Simulation summary

Br4 Cs1 Cu2 Li1 (space group I222) by DFT-PBEsol → formation enthalpy -1.05 eV atom⁻¹
Ca4 In1 Zn1 (space group P4/mmm) by DFT-HSE06 (remark: doubtful: it includes the strain energy of another functional's geometry) → formation enthalpy -0.23 eV atom⁻¹
Cu2Ni4Sn3Sb3 (space group R32) by DFT-PBEsol → formation enthalpy -0.23 eV atom⁻¹
BaZnSn (space group P63/mmc) by r2SCAN+SOC → formation enthalpy -0.64 eV atom⁻¹
BeCdSn2Sb4 (space group I-42m) by DFT-r2SCAN → formation enthalpy -0.05 eV atom⁻¹
LaYCu2Ga2 (space group P-3m1) by vdW-DF2 → formation enthalpy -0.48 eV atom⁻¹
Cd3 Ru2 Ti6 Zn1 (space group I4mm) by DFT-PBEsol → formation enthalpy -0.24 eV atom⁻¹
Mo2SSe3 (space group P-1) by rev-vdW-DF2 (remark: doubtful: it includes the strain energy of another functional's geometry) → formation enthalpy -0.63 eV atom⁻¹
Be5 S4 Te1 (space group I4̄m2) by DFT-HSE06 → formation enthalpy -0.97 eV atom⁻¹
Hf1 Mg2 O4 (space group C2/m) by DFT (LDA) → formation enthalpy -3.30 eV atom⁻¹
Mg1 Se4 Zn3 (space group Amm2) by DFT (LDA) → formation enthalpy -0.73 eV atom⁻¹
As2 In3 S1 (space group P3̄m1) by DFT-HSE06 → formation enthalpy -0.27 eV atom⁻¹
Ge2 Ir1 (space group P6/mmm) by PET-OMat-S (machine-learned potential) → formation enthalpy 0.43 eV atom⁻¹
Cd1 Zr1 (space group P4/nmm) by DFT-PBEsol → formation enthalpy -0.14 eV atom⁻¹
PbZnTe2 (space group P3m1) by rVV10 → formation enthalpy -0.23 eV atom⁻¹
Cl2 F2 La2 Se1 (space group R3̄m) by r2SCAN+D3(BJ) → formation enthalpy -3.38 eV atom⁻¹
Ir3 Pt3 V2 (space group P6̄m2) by DFT (LDA) (remark: doubtful: it includes the strain energy of another functional's geometry) → formation enthalpy -0.44 eV atom⁻¹
Al7 As1 P3 Sb3 (space group R3m) by DFT-PBEsol → formation enthalpy -0.29 eV atom⁻¹
In1 S1 Sc2 (space group R3m) by MACE-MPA-0 (machine-learned potential) → formation enthalpy -1.14 eV atom⁻¹
Al1 N1 O1 Zn1 (space group Pca2₁) by PBEsol+D3 (remark: doubtful: it includes the strain energy of another functional's geometry) → formation enthalpy -1.67 eV atom⁻¹
Nb1 Se8 Sn3 (space group P2/m) by r2SCAN+D3(BJ) → formation enthalpy -0.54 eV atom⁻¹
Mg5 Ni1 (space group P4/mmm) by optB88-vdW → formation enthalpy -0.05 eV atom⁻¹
Ge1 Si1 Zr2 (space group Pmn2₁) by DFT-HSE06 → formation enthalpy -0.97 eV atom⁻¹
Zr4PdPtSi4 (space group C2/m) by PET-OMat-S (machine-learned potential) → formation enthalpy -1.00 eV atom⁻¹
As1 Ba2 Cl1 (space group P4/mmm) by DFT-r2SCAN → formation enthalpy -1.94 eV atom⁻¹
Ge1 Mo2 Si3 (space group P4/mmm) by PET-OMAD-S (machine-learned potential) → formation enthalpy -0.49 eV atom⁻¹
CuAgCdGeS2Te2 (space group C2) by DFT-HSE06 → formation enthalpy -0.33 eV atom⁻¹
Al5 Ni4 Ru1 (space group P4/mmm) by r2SCAN+rVV10 → formation enthalpy -0.68 eV atom⁻¹
MgCdSe2 (space group P4/mmm) by SCAN (remark: doubtful: it includes the strain energy of another functional's geometry) → formation enthalpy -0.99 eV atom⁻¹
C2 Ti1 W2 (space group Immm) by optB86b-vdW → formation enthalpy -0.35 eV atom⁻¹
Pt1 S4 Se2 Zr2 (space group C2/m) by HSE06+D3(BJ) → formation enthalpy -1.31 eV atom⁻¹
Li2 Mg1 S4 Sn1 (space group P2/m) by DFT-PBEsol → formation enthalpy -1.08 eV atom⁻¹